Computed values

When a surface Si atom (bonded to 4 Si; 1.0 Å below the adsorbate-free surface's top heavy atom; one of 2 alike) beside intact adsorbed SOCl2 on unpassivated silicon (100) in the p(2×2) tilted-dimer structure (θ = 0.85 nm⁻²) is calculated with PBEsol ΔSCF on r2SCAN+rVV10 geometries (remark: its lab check passed, but had no case like this; at best metastable, as a reacted form is lower; a bond of the surface opens), the core-level Si 2p3/2 binding energy (from the vacuum level of the adsorbate-free surface, calibrated to one measured line) is 104.54 eV and the core-level Si 2p3/2 binding-energy shift (relative to the substrate's own line) is 0.20 eV.